First-principles data

At the MS1 level, Sn2GeSi5 in Imm2 shows an effective mass of electrons of 0.19 m0. According to PBEsol, NiAs-type IrSn has a B0 of 174 GPa.